Simulation summary

- substitutional B on a threefold-coordinated Si site with three Si neighbors near the Si<sub>2</sub>N<sub>2</sub>O/Si(001) interface, d<sub>int</sub> = 1.0 Å (in Si, from interface #2): r2SCAN (remark: one site in one model; not checked against measurements) passivation reaction energy (negative if exothermic) exchanging atoms with α-rhombohedral B and Si (Fermi level at mid-gap of Si) 0.91 eV
- W2C (space group P-31m), Ir migration by the vacancy mechanism, on W's site, paired with a vacancy of W: optB86b-vdW on r2SCAN geometries (remark: not checked against measurements; activation energies built on it missed their lab check) activation energy for migration in the [001] direction 2.84 eV, upper limit on the migration energy for diffusion in all three dimensions 3.02 eV, highest saddle-point energy for solute jumps, relative to the most stable solute–vacancy pair 2.08 eV
- V_N near the Al<sub>2</sub>O<sub>3</sub>/Al<sub>0.25</sub>Ga<sub>0.75</sub>N(0001) interface, 6.1 Å into Al<sub>0.25</sub>Ga<sub>0.75</sub>N from interface 2, N-polarity (000-1) face of Al<sub>0.25</sub>Ga<sub>0.75</sub>N touching Al<sub>2</sub>O<sub>3</sub>, 1 bonds to Al and 3 to Ga: HSE06 (remark: one site in one model) shortest Ga-Ga distance across the vacancy in charge state +1 3.19 angstrom
- SnSSe/SnS<sub>2</sub> heterobilayer (top/bottom) in AbC/BaC stacking, upper layer S-Sn-Se bottom to top, anion positions in capital letters, lowest plane first, strained to remove the lattice mismatch: optB86b-vdW (remark: not checked against measurements) electrostatic potential difference (vacuum above minus vacuum below) 305.6 mV, interlayer shear mode frequency in the rigid-layer approximation 20.1 1/cm, interlayer breathing frequency ω<sub>LB</sub> in the rigid-layer model 30.9 1/cm
- GaN in the flat-layer P6_3/mmc-type hexagonal structure (planarity imposed), with Ca on 8.33% and Si on 8.33% of cation sites, 0% biaxial strain relative to the wurtzite phase's (0001) plane, one Ga<sub>40</sub>Ca<sub>4</sub>Si<sub>4</sub>N<sub>48</sub> SQS cell: PBEsol (remark: not checked against measurements) ΔE relative to the wurtzite film 515.4 meV per formula unit
- Ag in hcp Ru at the symmetric tilt grain boundary with boundary plane (20-21) and rotation axis [1-210], A = 0.72 nm² per solute: r2SCAN (remark: not checked against measurements; the host has moments that may be an artifact) segregation energy to the free surface, referenced to a substitutional solute in bulk Ru, without solute migration to another surface site after cleavage (negative favours segregation) -2.08 eV
- the aqueous equilibrium [Pb(C2H6O7P2)(H2O)3] ⇌ [Pb(C2H5O7P2)(H2O)3]⁻ + H⁺, ligand, in any protonation state: 1-hydroxyethane-1,1-diphosphonate: ωB97M-V/SMD//B3LYP-D4 with no outer waters and a literature proton hydration energy (remark: this method missed its lab check; the method's mean absolute error on like measurements is 4.1 log units) pK_a at 25 °C 5.7, Δ<sub>r</sub>G° at 25 °C 32.7 kJ mol⁻¹
- reaction Ir(MeCp)(cod)* → Ir(cyclo[CCH2CH2CHCHCH2CH2CH])(MeCp)* + H* on Ir(211) precovered with 1.1 (MeCp) per nm², 1.82 nm² cell, cod: 1,5-cyclooctadiene: harmonic transition-state theory on RPBE//rev-vdW-DF2 (remark: may be too fast, as any rise to the separated fragments isn't counted) log10 of the reactive sticking coefficient at 300 °C, neglecting site blocking by the layer -7.9